DFT results

Q: What does rev-vdW-DF2 give for Hg5 O3 (C2, #5)?
A: The total magnetic moment per atom is 0.00 μB/atom.

Q: What does r2SCAN give for Rb1 Te3 Tl1 (Imm2, #44)?
A: The total magnetic moment per atom is 0.00 μB/atom.

Task: estimate the r2SCAN result for NiPt2Cu (P4/mmm).
Answer: total magnetic moment per atom 0.34 μB/atom

Task: estimate the PBEsol result for MoO3 (molybdenum trioxide) (P31m, #157).
Answer: total magnetic moment per atom 0.00 μB/atom

Q: What does r2SCAN+rVV10 give for B1 N2 Na3 (P4_2/mnm, #136)?
A: The total magnetic moment per atom is 0.00 μB/atom.

Q: What does r2SCAN give for NaTaTeS (R3m)?
A: The total magnetic moment per atom is 0.00 μB/atom.

Q: What does HSE06 give for smithsonite (zinc carbonate)?
A: The total magnetic moment per atom is 0.00 μB/atom.

Task: estimate the r2SCAN result for HfP (hafnium phosphide) (Fm-3m, #225).
Answer: total magnetic moment per atom 0.00 μB/atom

Task: estimate the r2SCAN+rVV10 result for huntite-type YSc3(BO3)4.
Answer: total magnetic moment per atom 0.00 μB/atom

Q: What does r2SCAN+rVV10 give for K2 Si1 Te4 Tl2 (C2/c, #15)?
A: The total magnetic moment per atom is 0.00 μB/atom.

Task: estimate the r2SCAN result for Ag2 Mn1 P2 (P-3m1, #164).
Answer: total magnetic moment per atom 0.67 μB/atom

Q: What does r2SCAN+rVV10 give for La1 Pt1 (Fm-3m, #225)?
A: The total magnetic moment per atom is 0.00 μB/atom.

Q: What does r2SCAN give for BaBPO5 (P3121)?
A: The total magnetic moment per atom is 0.00 μB/atom.

Q: What does r2SCAN give for Cd7 Rh4 Sc5 (P4/mmm, #123)?
A: The total magnetic moment per atom is 0.00 μB/atom.

Q: What does HSE06 give for In1 O6 Sr2 Ta1 (I4/m, #87)?
A: The total magnetic moment per atom is 0.00 μB/atom.

Task: estimate the r2SCAN result for Mg2 N3 Ta1 (C2/m, #12).
Answer: total magnetic moment per atom 0.00 μB/atom

Q: What does r2SCAN+rVV10 give for Na5VS4Cl2 (Amm2)?
A: The total magnetic moment per atom is 0.00 μB/atom.

Task: estimate the r2SCAN result for Zr5Si3B (P63/mcm).
Answer: total magnetic moment per atom 0.00 μB/atom

Q: What does r2SCAN+rVV10 give for Ba3Ca2Au2Te2 (R-3m)?
A: The total magnetic moment per atom is 0.00 μB/atom.

Q: What does r2SCAN give for Ge1 Ir2 Sr1 (R-3m, #166)?
A: The total magnetic moment per atom is 0.00 μB/atom.

Task: estimate the r2SCAN+rVV10 result for Cl6 Ta1 Tl1 (C2/c, #15).
Answer: total magnetic moment per atom 0.00 μB/atom

Q: What does r2SCAN+rVV10 give for MoO3·H2O (Cmcm, #63)?
A: The total magnetic moment per atom is 0.00 μB/atom.

Q: What does r2SCAN+rVV10 give for H5 Lu2 (R-3m, #166)?
A: The total magnetic moment per atom is 0.00 μB/atom.

Task: estimate the r2SCAN+rVV10 result for Ti3O (P-31c).
Answer: total magnetic moment per atom 0.00 μB/atom